Calculated properties

According to r²SCAN+rVV10, a free-standing (0001) film of 6 cation layers cut from wurtzite (P63mc) GaN (2×2 cell, with 2 × (F⁻ added on the positive face and H⁺ added on the negative face) per 35 Å² cell) (remark: not checked against measurements) has a mean cation Bader charge in cation layer 1 (counted from the polarization's positive face) of 1.67 e, a mean cation Bader charge in cation layer 2 (counted from the polarization's positive face) of 1.61 e, a mean cation Bader charge in cation layer 3 (counted from the polarization's positive face) of 1.63 e, a mean cation Bader charge in cation layer 4 (counted from the polarization's positive face) of 1.63 e, a mean cation Bader charge in cation layer 5 (counted from the polarization's positive face) of 1.63 e and a mean cation Bader charge in cation layer 6 (counted from the polarization's positive face) of 1.64 e.
At the r²SCAN+rVV10//rev-vdW-DF2 level, the reaction Mo((CH3)3CN)(N(CH3)2)2* → Mo((CH3)3CN)(N(CH3)2)* + N(CH3)2* on Mo/N-terminated β-Mo2N(001) (remark: this method puts whole depositions too far uphill; the program warned about an electronic state) shows a reaction energy (each species adsorbed separately) of 0.07 eV.
According to r²SCAN with a full core hole, an O atom (neighbours Zn at 1.92 Å (which has 4 O), In at 2.08 Å (5 O), Zn at 2.14 Å (4 O), In at 2.20 Å (6 O)) in In-Zn-O in the amorphous phase (In:Zn at. ratio 1:2) (defect-free quenched configuration #2, spectral broadening 1 eV, measured ZnO peak used as the energy calibration standard) (remark: such values missed their lab check; a learned potential made the glass) has an onset of the O K-edge absorption (where the cross-section reaches 0.25 Mb) of 531.60 eV, a centroid of the O K-edge absorption (over 528 to 548 eV) of 538.58 eV, a peak energy of the O K-edge absorption (1st of 4 peaks) of 533.7 eV, a peak energy of the O K-edge absorption (2nd of 4 peaks) of 536.2 eV, a peak energy of the O K-edge absorption (3rd of 4 peaks) of 538.7 eV and a peak energy of the O K-edge absorption (4th of 4 peaks) of 543.1 eV.
According to r²SCAN, an O atom (bonded to 1 In and 2 Ga; 2.59 Å from the defect) at interstitial H (charge -1; as H on metal; nearest metals Ga at 1.7 Å, Zn at 1.8 Å, Ga at 2.7 Å, Ga at 3.1 Å and In at 3.2 Å) in amorphous In-Ga-Zn-O (In:Ga:Zn = 2:3:1) (remark: not checked against measurements; a learned potential made the glass; usually not the lowest form at this charge; without the cell's charged background, about 0.2 eV higher per unit of positive charge; with the core hole its sign may differ) has an initial-state O 1s binding-energy shift (relative to its element's mean in the defect-free film) of -0.18 eV and an initial-state O 1s binding-energy shift (relative to the same atom without the defect) of -0.24 eV.
According to r²SCAN, a Ga atom (bonded to 4 O at 1.83 to 1.88 Å) (the lower in coupling of 2 such) in amorphous Ga-Zn oxide (Ga:Zn = 1:1) (defect-free, quenched sample 8) (remark: such values missed their lab check; a learned potential made the glass) has a quadrupole coupling C_Q of ⁷¹Ga of -8.0 MHz and a field-gradient asymmetry η of 0.80.
According to r²SCAN, an In atom (bonded to 6 O; 3.67 Å from the defect) at an O vacancy (charge 0; the missing O was bonded to 1 In, 1 Ga and 1 Zn; nearest metals Ga at 1.4 Å, Zn at 1.6 Å, In at 2.1 Å, Zn at 3.3 Å and Zn at 3.4 Å) in amorphous In-Ga-Zn-O (In:Ga:Zn = 5:1:3) (remark: such values missed their lab check, which had only other elements; a learned potential made the glass) has a quadrupole coupling C_Q of ¹¹⁵In of -136 MHz and a field-gradient asymmetry η of 0.47.
According to HSE06 ΔSCF on r²SCAN+rVV10 geometries, a surface Hf atom (bonded to 6 O, and to F of the adsorbate; 1.9 Å below the adsorbate-free surface's top heavy atom; one of 2 alike) beside reacted NF3 (split into FNO (with O from the slab, with no bond to the surface) and 2 × F (on Hf)) on hydroxylated monoclinic HfO2(-111), with 2.3 terminal OH, 2.3 bridging OH and 2.3 H2O per nm² (coverage 0.76 per nm²) (remark: its lab check passed, but had no case like this; other products may be lower; less sure for a transition metal in a compound) has a core-level Hf 4f7/2 binding-energy shift (relative to the substrate's own line) of 0.15 eV.
At the harmonic transition-state theory on RPBE//rev-vdW-DF2 level, the reaction Hf(N(CH3)2)CpN* + H* → HfCpN* + HN(CH3)2* on Hf/N-terminated HfN(100) (remark: the saddle is only one stage's, and another may be higher; DFT didn't follow the whole path) shows a log10 of the forward rate constant in s⁻¹ (200 °C, per site at unit coverages) of -5.7, a log10 of the forward rate constant in s⁻¹ (300 °C, per site at unit coverages) of -2.2, a log10 of the forward rate constant in s⁻¹ (400 °C, per site at unit coverages) of 0.2 and a log10 of the backward rate constant in s⁻¹ (300 °C, per site at unit coverages) of 9.3.
According to r²SCAN+rVV10, adsorbed C$_{2}$H$_{4}$ on clean In$_{0.5}$Ga$_{0.5}$As(110) (molecular adsorbate, areal density 0.69 nm⁻²) (remark: the alloy is an ordered stand-in) has a shortest bond from adsorbate C to surface In of 2.79 Å, a largest change in C-C bond length on adsorption of 0.014 Å and a largest change in C-H bond length on adsorption of 0.001 Å.
According to r²SCAN, the hydrogen–phosphorus complex ($\mathrm{H_{i}}$–$\mathrm{P_{C}}$) in 4H-silicon carbide (C(h) site, total magnetization 0 μ_B (q = +2) and 1 μ_B (q = +1), metastable structure at q = +2) (remark: one charge is never the lowest (negative U); the pair isn't bound at some charges; from an extrapolated curve; such values missed their lab check) has a relaxation energy (charge +1, from the geometry of charge +2) of 1.59 eV.
According to LAK on r²SCAN geometries, an O atom (bonded to 3 Ga and 1 Zn; 3.36 Å from the defect) at interstitial H (charge -1; as H on metal; nearest metals Ga at 1.6 Å, Zn at 1.8 Å, Ga at 3.0 Å, Ga at 3.1 Å and Ga at 3.2 Å) in Ga-Zn-O in the amorphous phase (Ga:Zn at. ratio 2:1) (remark: such values missed their lab check; a learned potential made the glass; usually not the lowest form at this charge; includes a lasting rearrangement of the glass) has a quadrupole coupling C_Q of ¹⁷O of -3.01 MHz.
According to LAK with a full core hole on r²SCAN geometries, an O atom (neighbours Ga at 1.81 Å (which has 5 O), Zn at 1.92 Å (4 O), Zn at 1.93 Å (4 O); 3.36 Å from the defect) at an O vacancy (charge 0; the missing O was bonded to 2 In and 1 Ga; nearest metals Ga at 1.2 Å, In at 1.8 Å, In at 2.6 Å, Ga at 3.3 Å and Zn at 3.6 Å) in amorphous InGaZnO$_{4}$ with a low mass density of 5.53 g cm⁻³ (1 eV broadening, energies calibrated against the measured ZnO peak) (remark: such values missed their lab check; a learned potential made the glass) has an onset of the O K-edge absorption (where the cross-section reaches 0.25 Mb) of 532.71 eV, a centroid of the O K-edge absorption (over 528 to 548 eV) of 538.61 eV, a peak energy of the O K-edge absorption (1st of 2 peaks) of 535.0 eV and a peak energy of the O K-edge absorption (2nd of 2 peaks) of 537.5 eV.
At the HSE06 ΔSCF on r²SCAN geometries level, the gallium–carbon complex ($\mathrm{Ga_{Zr}}$–$\mathrm{C_{O}}$) in m-zirconia (charge +3, on the O site with 3 Zr at 2.05 to 2.16 Å, atom: O with 1 C at 1.28 Å and 2 Zr at 2.17 to 2.43 Å, 1.3 Å from the defect) (remark: such values missed their lab check) shows a core-level O 1s binding-energy shift (relative to the same site in the perfect crystal) of 3.48 eV and a core-level O 1s binding-energy shift (relative to the mean over O's sites in the perfect crystal) of 3.23 eV.
At the HSE level, S on Ge's site next to interstitial O in diamond-cubic Ge in Fd-3m (at the measured lattice, charge +2, Cs symmetry) shows a mean distance from O to 2 Ge neighbours (for the defect's O, 64-site cell, one k-point) of 1.756 Å and a mean distance from S to 2 Ge neighbours (for the defect's S, 64-site cell, one k-point) of 2.419 Å.
At the rev-vdW-DF2 level, monolayer SnS2 on a polar monolayer of CuGaP2Se6 (√3×√3 on 1×1 cells, rotated by 30°, the polar layer strained to fit, the polar layer's dipole away from SnS2, which lies on its side without the Cu) (remark: not checked against measurements; sensitive to the choice of valence shells) shows an interlayer binding energy of 17.64 meV/Å² and an interlayer spacing between the facing atomic planes of 3.050 Å.
At the level of a mean-field microkinetic model on rev-vdW-DF2 (worse than guessing on published processes), thermal ALD of Ru on Ru(10-11) from Ru(acac)2(CO)2, then SiH4 (doses: 10 Pa for 2 s then 100 Pa for 10 s, with 5 s purges, acac: acetylacetonate) (remark: this model missed its lab check; the precursor already loosens a ligand as it lands; the model has no sink for the precursor's carbon, so any that stays limits growth; no growth of Ru, with solid Si favoured; that may be false, as this functional puts deposition too far uphill) shows a net Ru growth per cycle (100 °C) of 0.00 atoms/nm², a net Ru growth per cycle (200 °C) of 0.00 atoms/nm², a net Ru growth per cycle (300 °C) of 0.00 atoms/nm² and a net Ru growth per cycle (400 °C) of 0.00 atoms/nm².
According to PBEsol on HSE06 geometries, Hf on Al's site next to interstitial O in α-Al2O3 in R-3c (charge 0, spin 1/2, about C1 symmetry, nucleus: Hf with 7 O at 2.00 to 2.21 Å, part of the defect, 3.8 Å from the atom with the most spin) (remark: this charge is never the stable one; the isotropic part lacks core polarization) has an isotropic ¹⁷⁷Hf hyperfine coupling a of 20.2 MHz and an axial ¹⁷⁷Hf hyperfine coupling b (A∥ = a + 2b) of 4.10 MHz.
At the r²SCAN level, an O atom (bonded to 2 In and 1 Zn; 3.48 Å from the defect) at interstitial H (charge +1; as a hydroxyl; nearest metals Zn at 2.4 Å, In at 2.7 Å, In at 2.7 Å, In at 2.8 Å and Zn at 2.9 Å) in amorphous In-Ga-Zn-O (In:Ga:Zn = 2:1:2) (remark: such values missed their lab check; a learned potential made the glass) shows a quadrupole coupling C_Q of ¹⁷O of 4.54 MHz and a field-gradient asymmetry η of 0.35.
At the HSE level, Ga on As's site next to interstitial H in zinc-blende GaAs in F-43m (charge 0, spin 1/2, about Cs symmetry, nucleus: Ga with 3 As at 2.43 to 2.45 Å, 1 Ga at 2.57 Å and 1 H at 2.74 Å, 2.57 Å from the atom with the most spin) (remark: the isotropic part lacks core polarization) shows a principal ⁶⁹Ga hyperfine value (smallest in size) of 247 MHz, a principal ⁶⁹Ga hyperfine value (middle in size) of 249 MHz and a principal ⁶⁹Ga hyperfine value (largest in size) of 456 MHz.
According to transition-state theory on r²SCAN+rVV10, the reaction B(CH3)3(g) → B(CH3)2* + CH3* (dissociative adsorption) at the two atoms of one dimer (bare Si and bare Si) on otherwise Cl-covered Si(001)-2×1 (2.36 nm² cell) (remark: this method missed its lab check on barriers) has a log10 of the rate of crossing the barrier in s⁻¹ (from the gas at 1 Torr, per free site, 400 °C) of 2.4, a log10 of the rate of crossing the barrier in s⁻¹ (from the gas at 1 Torr, per free site, 600 °C) of 2.2, a log10 of the rate of crossing the barrier in s⁻¹ (from the gas at 1 Torr, per free site, 800 °C) of 2.0, a log10 of the rate of crossing the barrier in s⁻¹ (from the gas at 1 Torr, per free site, 1000 °C) of 2.0, a log10 of the rate constant of crossing the barrier in s⁻¹ (from the adsorbed state, 400 °C) of 9.9 and a log10 of the rate constant of crossing the barrier in s⁻¹ (from the adsorbed state, 600 °C) of 10.1.
At the GGA-PBEsol level, amorphous Ru50Zr50 (melt-quenched) (remark: a learned potential made the glass) shows a density of 9.01 g/cm³.
At the LAK ΔSCF on r²SCAN geometries level, an In atom (with a share of the trapped electrons; neighbours O at 2.12, 2.28, 2.34, 2.38 and 2.43 Å; nearest metal Zn at 2.77 Å; 2.74 Å from the defect) at interstitial H (charge -1; as a hydroxyl; nearest metals Zn at 2.5 Å, In at 2.5 Å, Zn at 2.5 Å, Zn at 2.6 Å and In at 2.7 Å) in amorphous In-Ga-Zn oxide (In:Ga:Zn = 2:1:3) (remark: not checked against measurements; a learned potential made the glass; it may ionize in a larger cell; metals trap two of the electrons, and in HSE06 such forms are almost never as stable as charge +1; without the cell's charged background, about 0.2 eV higher per unit of positive charge) shows a core-level In 3d binding-energy shift (relative to its element's mean in the defect-free film) of -0.85 eV.
According to ωB97M-V/SMD//B3LYP-D4 with 12 explicit outer waters, the aqueous half-reaction [Ru(NH3)4(H2O)2]⁴⁺ + e⁻ ⇌ [Ru(NH3)4(H2O)2]³⁺ (remark: the method's mean absolute error on like measurements is 0.19 V; a species often fell apart among outer waters) has a standard reduction potential vs SHE of 2.12 V.
At the r²SCAN+rVV10//rev-vdW-DF2 level, the reaction CH3CH2I* → CH3CHI* + H* on Ir(111) precovered with 2.9 PF3 per nm² (1.03 nm² cell) (remark: not checked against measurements; an adsorbed state may be short-lived) shows a reaction energy (each species adsorbed separately) of 0.07 eV.